Computed values

Within PBEsol ΔSCF on r2SCAN+rVV10 geometries, a surface Si atom (bonded to H and 3 Si; 0.3 Å below the adsorbate-free surface's top heavy atom) beside reacted CF3COOH (split into C2F3O2 (on Si) and H (on Si)) on adsorbate-free Si(100) with buckled Si-Si dimers in a p(2×2) arrangement (surface concentration Γ = 0.85 nm⁻²) (remark: other products may be lower) is found to have a core-level Si 2p3/2 binding energy (from the vacuum level of the adsorbate-free surface, calibrated to one measured line) of 104.39 eV and a core-level Si 2p3/2 binding-energy shift (relative to the substrate's own line) of 0.05 eV.